Computed values

r²SCAN+rVV10 run on monoclinic Cd2 Cs2 S1 Te2 (No. 12) finished: V/N = 36.9 Å3/atom
HSE06 run on monoclinic As1 Bi3 S6 (No. 11) finished: calculated band gap = 1.06 eV
r2SCAN run on orthorhombic Ga3 Pt1 Sr2 (No. 25) finished: reflectivity (450 nm) = 43 %, reflectivity (550 nm) = 52 %, reflectivity (633 nm) = 59 %, reflectivity (650 nm) = 59 %
r2SCAN run on VMnAlC (P-3m1) finished: density of states at the Fermi level = 0.45 per eV per atom
r2SCAN run on tetragonal Al8 Cu4 Nd1 (No. 139) finished: unscreened free-carrier plasma energy ħω_p = 4.46 eV, minimum unscreened plasma energy over polarizations = 4.38 eV, lowest plasmon frequency = 16.01 eV, Q_LSP (−ε′/ε″) at 633 nm = 0.09, solar absorptivity of the opaque material = 34 %, visible light transmission (VLT) through a 10 nm film = 13 %
r2SCAN run on tetragonal Cu2 Nb1 Si4 Zr1 (No. 99) finished: imaginary part of the interband dielectric function at 0.5 eV = 22, imaginary part of the interband dielectric function at 0.75 eV = 29, imaginary part of the interband dielectric function at 1 eV = 32, imaginary part of the interband dielectric function at 1.25 eV = 26, imaginary part of the interband dielectric function at 1.5 eV = 26, imaginary part of the interband dielectric function at 2 eV = 29
r2SCAN run on trigonal As3 Ge1 Hf4 (No. 164) finished: Fermi-level DOS projected onto Hf 5d orbitals (per eV per Hf atom) = 0.53, Fermi-level DOS projected onto Ge 4s orbitals (per eV per Ge atom) = 0.004, Fermi-level DOS projected onto Ge 4p orbitals (per eV per Ge atom) = 0.093, Fermi-level DOS projected onto As 4s orbitals (per eV per As atom) = 0.005, Fermi-level DOS projected onto As 4p orbitals (per eV per As atom) = 0.064
r²SCAN+rVV10 run on orthorhombic Bi1 F1 Sr2 (No. 64) finished: density of states effective mass for electrons = 0.17 m_0, Nc at 300 K = 1.7e+18 cm^-3, spacing of the two lowest CBs = 0.50 eV, effective mass of a hole (m*h) = 0.32 m_0, hole density-of-states effective mass = 0.37 m_0, effective DOS Nv (T = 300 K) = 5.7e+18 cm^-3
HSE06 run on monoclinic C12H10MnN4O10 (No. 15) finished: calculated band gap = 2.85 eV
r²SCAN+rVV10 run on tetragonal Bi1 La4 Te7 (No. 115) finished: minimum Bi–Te interatomic distance = 3.20 Å, closest Te–Te contact distance = 3.20 Å, minimum La–Te interatomic distance = 3.31 Å
r²SCAN shifted to the HSE06 gap run on trigonal Cr1 Np1 O6 Sr1 (No. 163) finished: calculated absorption onset energy minus bandgap = 0.29 eV, lowest photon energy with direct absorption coefficient α_dir ≥ 10 μm⁻¹ = 3.72 eV, absorption coefficient at 589 nm from direct transitions = 0.00 per μm, η_max of an ideal 0.5 μm thick solar cell (direct transitions only) = 7.1 %
r2SCAN run on monoclinic Cu3 O16 P4 Sn1 (No. 6) finished: elastic tensor component C11 = 57.5 GPa, elastic tensor component C12 = -2.2 GPa, elastic tensor component C13 = 21.5 GPa, elastic tensor component C22 = 272 GPa, elastic tensor component C23 = 6.7 GPa, elastic tensor component C33 = 99.6 GPa
r2SCAN run on tetragonal Ir2 Rh1 Zn5 (No. 139) finished: bulk modulus B = 194 GPa
r2SCAN run on K4BaF6 (R-3c) finished: energy separation between the two highest valence bands = 0.00 eV
r2SCAN run on cubic Cd1 In1 Rh2 (No. 225) finished: real permittivity ε′ at 633 nm = -3.7, imaginary relative permittivity (2nk) at 633 nm = 20
r²SCAN+rVV10 shifted to the HSE06 gap run on orthorhombic ordered In0.5Al0.5Cl2 (No. 62) finished: long-wavelength refractive index = 1.81, optical dielectric constant = 3.29, n(589 nm) = 1.86, Δn(λ → ∞) = 0.032, refractive-index anisotropy at 589 nm = 0.033, reciprocal dispersive power = 26
r²SCAN shifted to the HSE06 gap run on α-LiNH2 finished: long-wavelength refractive index = 1.59, optical dielectric constant = 2.53, n(589 nm) = 1.61, Δn(λ → ∞) = 0.005, refractive-index anisotropy at 589 nm = 0.007, reciprocal dispersive power = 45
r²SCAN+rVV10 run on tetragonal As2 Cd1 Mg1 Rb2 (No. 115) finished: electron effective mass in the ab plane = 0.13 m_0, electron effective mass along the c axis = 0.20 m_0
r2SCAN run on tetragonal Ca1 Mg3 Y2 (No. 123) finished: product of resistivity and electron mean free path along the least favourable axis = 20.0 ×10⁻¹⁶ Ω m²
r2SCAN run on rhombohedral Al6 Ga12 Ge1 (No. 148) finished: reflectance dip wavelength = 460 nm, reflectance at the dip minimum = 77 %
r2SCAN run on orthorhombic Cu1 Os1 Zr3 (No. 63) finished: minimum Zr–Os interatomic distance = 2.81 Å, minimum Zr–Cu interatomic distance = 2.83 Å
r²SCAN with spin–orbit coupling run on trigonal Mn2 O6 Rh1 (No. 162) finished: magneto-crystalline anisotropy energy density K_MCA = 0.60 MJ/m³, magnetocrystalline anisotropy energy = 0.12 meV per magnetic atom, anisotropy field = 2.5 T, magnetic hardness parameter √(K/(μ₀M_s²)) = 1.44, upper bound on (BH)_max = 72 kJ/m³, μ₀M_spin = 0.60 T
r2SCAN run on hexagonal Mg3 Sr1 Zn3 (No. 176) finished: formation energy from the elements = -0.07 eV atom⁻¹
r²SCAN+U run on trigonal Ni4 O9 Pt2 (No. 165) finished: saturation magnetic polarisation Js = 0.46 T, spin polarisation at the Fermi level = 100 %